Computed values

PET-OMat-S (machine-learned potential) predicts that a neutral zinc vacancy (VZn) (site 1 of 2) in trigonal BeZn2S3 (P3m1, #156) (24-atom supercell, referenced to the pure elements) has a defect formation energy of 3.9 eV.

PET-OMat-S (machine-learned potential) predicts that cubic BeAlB (F-43m, #216) has a formation energy of -0.1 eV atom⁻¹.

DFT (LDA) predicts that neutral tantalum on the niobium site (TaNb) in monoclinic Ta3Nb2C5 (C2/m, #12) (30 atoms per supercell) has a mean radial shift ⟨Δr⟩ of the defect's first neighbours (negative if inward) of -0.012 Å and a largest host-atom relaxation distance of 0.013 Å.

Stillinger-Weber (force field) predicts that the (11-20) surface of CdHgSSe (R3m) (8.5 Å film) has a surface formation energy of 0.7 J m-2.

PBE+D3(BJ) predicts that an atomically thin sheet of monoclinic HfSnS2Se2 (Pm, #6) (2 monolayers) has an average nearest-neighbour interatomic distance of 2.589 Å, a geometric thickness (center to center of the outermost atoms) of 9.213 Å and an average spacing between adjacent layers of 5.993 Å.

DFT (LDA) predicts that rhombohedral scandium aluminate (ScAlO3) (R3c, #161) has a calculated bandgap of 4.7 eV.

DFT-PBEsol gives a neutral tungsten vacancy (VW) in C40 tungsten disilicide (27-site supercell, μ_Si at the Si-rich limit) (remark: doubtful: it includes the strain energy of another functional's geometry) a defect formation energy of 1.2 eV.

DFT-PBEsol gives rhombohedral ScZnInO4 (11-20) (R3m, #160) (film 6.9 angstroms in thickness) a calculated bandgap of 1.8 eV.

hybrid DFT (HSE06) gives trigonal Ga2NAs (P3m1, #156) a calculated bandgap of 0.0 eV.

LAK gives Sn3SiGe4 (P-43m) a calculated bandgap of 0.5 eV.

rVV10 predicts that ZrSnSe4 (P2/m) has a density of states N(E) averaged over approximately EF ± 0.2 eV of 0.244 states/eV per atom.

MACE-MPA-0 (machine-learned potential) predicts that hexagonal LiBaPdH3 (P63/mmc, #194) has a Hill-averaged shear modulus GH of 15.56 GPa, a VRH-averaged elastic modulus E of 41.79 GPa, a second-order elastic constant C11 of 73.17 GPa, a second-order elastic constant C12 of 39.56 GPa, a second-order elastic constant C13 of 13.75 GPa and a second-order elastic constant C33 of 119.7 GPa.

DFT-PBE gives ThCr2Si2-type YIr2Si2 a density of states N(E) averaged over approximately EF ± 0.4 eV of 0.319 states/eV per atom.

DFT-PBE gives the (110) surface of WCu (P4/mmm) (7.5 Å film) an average nearest-neighbour interatomic distance of 2.573 Å, a height difference between the highest and lowest nuclei in the film of 5.503 Å and a min. internuclear distance of 2.536 Å.

PBEsol+SOC gives α-zirconium (11-20) (P63/mmc, #194) (film 9.6 angstroms in thickness) a density of states N(E) averaged over approximately EF ± 0.4 eV of 1.442 states/eV per atom.

DFT-PBE predicts that hexagonal La3Sc (0001) (P63/mmc, #194) (film 5.7 angstroms in thickness) has a density of states N(E) averaged over approximately EF ± 0.2 eV of 1.654 states/eV per atom.

revPBE predicts that tetragonal SrSnP (100) (P4/nmm, #129) (film 8.6 angstroms in thickness) has a density of states N(E) averaged over approximately EF ± 0.2 eV of 0.323 states/eV per atom.

DFT-PBEsol predicts that the (10-10) facet of gallium nitride (GaN) (film 5.6 angstroms in thickness) has an ionisation energy of 5.8 eV. Measurements on GaN (P63mc) find an ionisation energy of 7.5 eV (p-type; sum of electron affinity and band gap).

DFT-PBEsol predicts that an atomically thin sheet of In2Ga2Te3Se has an average nearest-neighbour interatomic distance of 2.650 Å, a geometric thickness (center to center of the outermost atoms) of 5.351 Å, a cell length a of 4.096 Å, a lattice constant b of 7.076 Å, a mean separation ⟨d⟩ between selenium and its 3 closest neighbors of 2.645 Å and a mean separation ⟨d⟩ between tellurium and its 3 closest neighbors of 2.720 Å.

DFT-PBEsol predicts that an indium atom occupying a zirconium lattice site (InZr) in orthorhombic HZO (HfZrO4) (Cmmm, #65) (1 out of 4) has a cell length a of 6.867 Å, a lattice constant b of 6.867 Å, a lattice constant c of 3.224 Å, a mean dopant-site bond length (CN = 6) of 2.161 Å and an atomic volume change ΔΩ/Ω0 of 1.067 %.

DFT-PBEsol gives rhombohedral MgInAlO4 (11-20) (R3m, #160) (film 6.6 angstroms in thickness) a calculated direct band gap of 1.996 eV.

DFT-PBE predicts that a neutral indium vacancy (VIn) in wurtzite indium phosphide (P63mc, #186) (36 atoms per supercell) has a mean radial shift ⟨Δr⟩ of the defect's first neighbours (negative if inward) of -0.138 Å and a largest host-atom relaxation distance of 0.169 Å.

DFT-PBE predicts that SnGeSi4 (P3m1) (remark: doubtful: the gap is so narrow that the bands may be inverted) has a CBM effective mass of 0.24 m_e.

SevenNet-0 (machine-learned potential) gives rhombohedral WMo6 (R-3, #148) a lowest q = 0 optical phonon frequency ν_opt (minus sign if imaginary) of 79.12 cm^-1.

DFT (r2SCAN) gives hexagonal cadmium selenide (11-20) (film 8.6 angstroms in thickness) an average nearest-neighbour interatomic distance of 2.603 Å, a height difference between the highest and lowest nuclei in the film of 6.901 Å and a min. internuclear distance of 2.580 Å.

DFT (LDA) predicts that wurtzite aluminum arsenide (10-10) (P63mc, #186) (film 13.8 angstroms in thickness) has an ionisation energy of 5.5 eV. In the lab, AlAs (F-43m) shows an ionisation energy of 6 eV.

DFT (r2SCAN) gives rhombohedral ZrVWC2 (11-20) (R3m, #160) (film 6.2 angstroms in thickness) a density of states N(E) averaged over approximately EF ± 0.2 eV of 0.698 states/eV per atom.

PBE+U gives monoclinic LiCoF4 (010) (P21/c, #14) (film 9.6 angstroms in thickness) (remark: not the ground state) an ionisation energy of 8.8 eV.

r²SCAN+rVV10 gives a sheet of graphite (C) (P63/mmc) (1 layer) a cleavage energy of 0.4 J m-2.

LAK predicts that monoclinic GeSiO4 (100) (P21, #4) (film 4.3 angstroms in thickness) has an ionisation energy of 8.7 eV.

r²SCAN+rVV10 predicts that the (001) facet of cubic hafnium oxysulfide (HfOS) (P213, #198) (film 11.3 angstroms in thickness) has a CBM depth below vacuum of 2.8 eV.

DFT-PBEsol gives monoclinic W2Cr5 (110) (C2/m, #12) (film 12.0 angstroms in thickness) (remark: doubtful) a surface formation energy of 3.7 J m-2.